With hybrid DFT (HSE06), we obtain for Zn at the Ga position in ZrGaAl2 (#139) (1/9 substitution) a density of states within about 0.4 eV of the Fermi level of 0.274 states/eV per atom.